{"compound": "filled skutterudite Pt4BaGe12", "system": "(211) surface plane, Ge termination above Pt (out of Pt2Ge2), Ge, Ge and Ge", "method": "r2SCAN meta-GGA", "E_vac − E_F [eV]": 4.15}
{"compound": "Ta-Ru compound Ta2Ru", "space_group": "I4/mmm, No. 139", "system": "(001) surface plane, half a plane of Ru termination above Ta", "method": "r2SCAN meta-GGA", "E_vac − E_F [eV]": 3.60}
{"compound": "lanthanum cobalt manganese oxide (La4Co3MnO12)", "space_group": "P-1, No. 2", "system": "(001) surface plane, half a plane of O termination above La2O", "method": "r2SCAN meta-GGA", "E_vac − E_F [eV]": 5.37}
{"compound": "Sc-Mg-Pd compound Sc4MgPd5", "space_group": "P4/mmm, No. 123", "system": "(110) surface plane, Sc4MgPd5 termination above Sc4MgPd5", "method": "r2SCAN meta-GGA", "E_vac − E_F [eV]": 3.70}
{"compound": "copper indium diselenide", "space_group": "P-4m2, No. 115", "system": "(101) surface plane, CuIn termination above Se", "method": "r2SCAN+rVV10", "E_vac − E_F [eV]": 4.34, "experimental value": "CuInSe2 (chalcopyrite, I-42d): work function 5.2 eV"}
{"compound": "copper zinc gallium telluride (Cu2ZnGaTe4)", "space_group": "I-42m, No. 121", "system": "(110) surface plane, ZnGaTe2 termination above Cu2Te2", "method": "r2SCAN+rVV10", "E_vac − E_F [eV]": 5.00}
{"compound": "yttrium manganese ruthenium germanide (YMnRuGe2)", "space_group": "I-4m2, No. 119", "system": "(101) surface plane, half a plane of Y termination above Ru", "method": "r2SCAN meta-GGA", "E_vac − E_F [eV]": 3.61}
{"compound": "Ho-Ni-Ga compound Ho4NiGa12", "space_group": "Im-3m, No. 229", "system": "(100) surface plane, half a plane of Ga termination above Ho4Ga2", "method": "r2SCAN meta-GGA", "E_vac − E_F [eV]": 3.27}
{"compound": "calcium germanide (CaGe)", "space_group": "Cmcm, No. 63", "system": "(001) surface plane, CaGe termination above CaGe", "method": "r2SCAN meta-GGA", "E_vac − E_F [eV]": 3.27}
{"compound": "Hf-Ni-Pt compound HfNi2Pt", "space_group": "P4/mmm, No. 123", "system": "(100) surface plane, NiPt termination above HfNi", "method": "r2SCAN meta-GGA", "E_vac − E_F [eV]": 4.82}
{"compound": "Ba8Pt3P", "space_group": "R-3m", "system": "(01-15) surface, ending in 2 Ba over PtP", "method": "r2SCAN+rVV10", "E_vac − E_F [eV]": 2.39}
{"compound": "YNiIn", "space_group": "P-62m", "system": "(11-21) surface, ending in 2 Ni over 2 Y", "method": "r2SCAN meta-GGA", "E_vac − E_F [eV]": 3.52}
{"compound": "cubic Laves phase Mg2La", "system": "(110) surface plane, Mg termination above LaMg", "method": "r2SCAN meta-GGA", "E_vac − E_F [eV]": 3.62}
{"compound": "hafnium tantalum carbide (HfTa5C4)", "space_group": "C2/m, No. 12", "system": "(001) surface plane, Ta termination above Ta and C", "method": "r2SCAN meta-GGA", "E_vac − E_F [eV]": 3.93}
{"compound": "EuBN2", "space_group": "R-3c, No. 167", "system": "(10-11) surface plane, half a plane of N termination above BN, Eu, EuBN2, Eu, BN, 2 N and BN", "method": "r2SCAN meta-GGA", "E_vac − E_F [eV]": 4.30}
{"compound": "tantalum rhodium antimonide (Ta4Rh5Sb5)", "space_group": "I-4, No. 82", "system": "(110) surface plane, half a plane of Sb termination above Rh", "method": "r2SCAN meta-GGA", "E_vac − E_F [eV]": 4.45}
{"compound": "zirconium iridium sulfide (Zr3IrS)", "space_group": "Cmcm, No. 63", "system": "(001) surface plane, S termination above Zr", "method": "r2SCAN meta-GGA", "E_vac − E_F [eV]": 4.39}
{"compound": "terbium iridium bromide (Tb6IrBr10)", "space_group": "P-1, No. 2", "system": "(201) surface plane, TbBr3 (out of Tb6IrBr10) termination above Tb5IrBr7 (out of Tb6IrBr10) and Tb6IrBr10", "method": "r2SCAN+rVV10", "E_vac − E_F [eV]": 3.57}
{"compound": "dihafnium silicide", "space_group": "I4/mcm, No. 140", "system": "(110) surface plane, 2 Hf termination above Hf", "method": "r2SCAN meta-GGA", "E_vac − E_F [eV]": 3.45}
{"compound": "La-Pd-Cu compound LaPdCu", "space_group": "P-6m2, No. 187", "system": "(10-10) surface plane, Cu termination above Pd", "method": "r2SCAN meta-GGA", "E_vac − E_F [eV]": 4.32}
{"compound": "HoIr2Si2", "space_group": "P4/nmm", "system": "(101) surface, ending in half a plane of Ho over IrSi", "method": "r2SCAN meta-GGA", "E_vac − E_F [eV]": 3.79}
{"compound": "barium magnesium silicide (BaMg2Si2)", "space_group": "I4/mmm, No. 139", "system": "(103) surface plane, Mg termination above Si", "method": "r2SCAN meta-GGA", "E_vac − E_F [eV]": 3.26}
{"compound": "SrCaZnIn", "space_group": "F-43m", "system": "(111) surface, ending in Ca over In", "method": "r2SCAN meta-GGA", "E_vac − E_F [eV]": 2.74}
{"compound": "Co-Rh-Ga compound CoRh4Ga3", "space_group": "Pmmm, No. 47", "system": "(011) surface plane, RhGa termination above RhGa and RhGa", "method": "r2SCAN meta-GGA", "E_vac − E_F [eV]": 4.23}
{"compound": "Zr-Cu compound Zr2Cu", "space_group": "I4/mmm, No. 139", "system": "(001) surface plane, half a plane of Cu termination above Zr", "method": "r2SCAN meta-GGA", "E_vac − E_F [eV]": 4.25}
{"compound": "zinc manganese chromium sulfide (ZnMnCrS4)", "space_group": "Imma, No. 74", "system": "(101) surface plane, half a plane of Mn termination above Zn", "method": "r2SCAN meta-GGA", "E_vac − E_F [eV]": 4.48}
{"compound": "Ca-La-Cu compound Ca2LaCu6", "space_group": "P6/mmm, No. 191", "system": "(11-21) surface plane, 3 Cu termination above Ca2La", "method": "r2SCAN meta-GGA", "E_vac − E_F [eV]": 3.27}
{"compound": "Ti4GeSi7", "space_group": "I212121, No. 24", "system": "(101) surface plane, Ti termination above Si, Si, Ti, Si, Si, Ti, Si, Si, Ti, Si, Si, Ti, Si, Si, Ti and Si", "method": "r2SCAN meta-GGA", "E_vac − E_F [eV]": 3.64}
{"compound": "PuNi3-type Ir3Y", "system": "(10-11) surface plane, Y termination above Ir", "method": "r2SCAN meta-GGA", "E_vac − E_F [eV]": 3.13}
{"compound": "Y6Si2TeSe3", "space_group": "C2/m, No. 12", "system": "(11-2) surface plane, Y6Si2TeSe3 termination above Y6Si2TeSe3", "method": "r2SCAN+rVV10", "E_vac − E_F [eV]": 3.16}
{"compound": "Zr-Pt compound Zr9Pt11", "space_group": "I4/m, No. 87", "system": "(321) surface plane, Pt termination above Pt and Zr2Pt2", "method": "r2SCAN meta-GGA", "E_vac − E_F [eV]": 3.94}
{"compound": "Ce-Co-In compound CeCoIn5", "space_group": "P4/mmm, No. 123", "system": "(100) surface plane, half a plane of In termination above CeCoIn2", "method": "r2SCAN meta-GGA", "E_vac − E_F [eV]": 4.05}